Compound & Space group & System & Method & Remark & Result \\
\hline
interstitial H in amorphous InGaZnO4 (cooled at 270 K/ps) & - & 168-atom sample no. 6 & HSE06 & a learned potential made the glass; not checked against measurements; the RPA puts such levels lower in energy & (+1/-1) CTL below the CBM (minimum-energy site for each charge, hydridic H only at -1) -0.98 eV; thermodynamic (+1/-1) level measured downwards from the conduction band minimum, with the site optimized separately for each charge state -0.41 eV \\
the gas-phase dissociative ionization e⁻ + GeMe3(OMe) → GeMe3 + OCH3⁺ (rearranged) + 2 e⁻ & - & - & ωB97M-V//ωB97X-D3(BJ) & not checked against measurements & thermodynamic threshold energy at 0 K 11.14 eV \\
ferroelectric LiNbO3 & R3c & Ni on Li's site & r2SCAN with HSE06 band edges & this method missed its lab check on levels & E_ZPL (electron capture, initial charge +3) 3.23 eV; Franck–Condon shift for electron capture at charge +3 1.01 eV; mean phonon energy ħω for electron capture at q = +3 70 meV; lower bound on the electron–phonon coupling strength (Huang–Rhys S) for electron capture at defect charge +3 14.5; classical activation energy for non-radiative electron capture by a centre of charge +3 1.21 eV; PL FWHM (300 K, electron capture, initial charge +3) 0.67 eV \\
Ru(0001)-mediated dissociation AlH(N(CH3)3)_ad → Al(N(CH3)3)_ad + H_ad & - & - & rev-vdW-DF2 & this method puts whole depositions too far uphill & energy change of the surface reaction, each species adsorbed on its own -0.06 eV \\
wurtzite-type AlN with yttrium substituted on 16.7% of the cation sites & - & Al40Y8N48 SQS (one configuration), (0001) film strained biaxially by +1%, homogeneous +P to -P or reverse switching through the layered hexagonal structure & r2SCAN & the same calculation in r2SCAN+rVV10 missed its lab check; real films switch at far lower fields & theoretical intrinsic coercivity from the steepest slope of the polarization-reversal path, forward 29.5 MV/cm; intrinsic Ec from the steepest slope of the path (backward) 29.2 MV/cm \\
amorphous In-Ga-Zn oxide (In:Ga:Zn = 2:1:3) & - & O atom (bonded to 1 In, 1 Ga and 1 Zn; 3.05 Å from the defect) at an O vacancy (charge 0; the missing O was bonded to 1 In, 2 Ga and 1 Zn; nearest metals Ga at 1.5 Å, In at 1.9 Å, Zn at 2.0 Å, Ga at 2.4 Å and In at 3.2 Å) & LAK on r2SCAN geometries & such values missed their lab check; a learned potential made the glass; the sign means little, as η is near 1 & ¹⁷O quadrupole coupling C_Q (eQV_zz/h) -4.34 MHz \\
NH3(ad) → NH2(ad) + H(ad) on Cp/Mo(110) (Cp precoverage 2.3 × 10¹⁴ cm⁻²) & - & in-plane cell area 1.75 nm² & harmonic transition-state theory on rev-vdW-DF2 & this method missed its lab check on clean surfaces' barriers; any barrier to entering the layer is left out & log10 of the reactive sticking coefficient at 300 °C, neglecting site blocking by the layer -0.7 \\
gas-phase dissociation C2HF5⁻ (much stretched) → CF3CHF⁻ + F & - & parent molecule: pentafluoroethane & ωB97M-V//ωB97X-D3(BJ) & not checked against measurements; the ion is at best metastable & dissociation energy at 0 K 2.70 eV \\
the aqueous equilibrium [TaCl2(OH)4]⁻ ⇌ [TaOCl2(OH)3]²⁻ + H⁺ & - & - & LC-ωPBE-D3(BJ)/SMD//B3LYP-D4 with no outer waters and a literature proton hydration energy & the same calculation in ωB97M-V/SMD missed its lab check; the method's mean absolute error on like measurements is 4.1 log units & ionisation constant pKa at 25 °C 7.7 \\
chlorinated monoclinic HfO2(-111), with 9.2 Cl per nm² & - & reaction Hf* + 4 Cl* + Htfac(g) → Hf vacancy + HfCl3(tfac)(g) + HCl(g) (tfac = trifluoroacetylacetonate) at a top Hf atom (originally bonded to 4 O and 3 Cl), 1.31 nm² cell & rev-vdW-DF2//r2SCAN+rVV10 & r2SCAN+rVV10 missed its lab check on which materials etch; includes the strain of a crowded layer; may include a rearrangement of the surface & energy change of the overall reaction per etched atom 0.58 eV \\
LiRuGa2 & Fm-3m & r2SCAN structure & PBEsol & - & average Fermi velocity 7.71 ×10⁵ m/s \\
monoclinic (P21/c) ZrO2 with Gd on 6.25% of the cation sites, Sc on 6.25% of the cation sites and compensating vacancies on 3.12% of the O sites & - & stress-free, one quasi-random Zr28Gd2Sc2O62 cell & HSE06 on r2SCAN+rVV10 geometries & not checked against measurements; 4f levels left out & calculated band-gap energy (counting any defect levels) 5.26 eV \\
dissociation of adsorbed SiF3CH3 into adsorbed SiF2CH3 and an adsorbed F atom on Si-terminated MnP-type RhSi(011) (axes b < a < c) & - & - & optB88-vdW//rev-vdW-DF2 & the same calculation in rev-vdW-DF2 missed its lab check & activation energy from the adsorbed reactant 0.79 eV; energy of the activated complex relative to the reactant in the gas phase 0.37 eV \\
diamond cubic silicon & - & Sn-C pair (Sn_Si–C_i), charge 0, Cs symmetry, local vibrational mode: the highest of 3 & PBEsol at r2SCAN's lattice & - & vibrational wavenumber in the harmonic approximation using a cell with 64 sites and a single k point 1044 1/cm \\
gaseous LaCp2 & - & name: bis(cyclopentadienyl)lanthanum & PBE0-D3(BJ)//ωB97X-D3(BJ) & not checked against measurements; a ground state's spin is unsure; not a one-electron transition, so may not be a spectrum's first strong band & vertical photodetachment energy of the anion 0.46 eV \\
AlClF2(ads) → AlClF(ads) + F(ads) on Al-terminated γ-TiAl(110) & - & - & r2SCAN+rVV10//rev-vdW-DF2 & this method puts whole depositions too far uphill; the slab's lower magnetic state isn't used & energy change of the surface reaction, each species adsorbed on its own 0.55 eV \\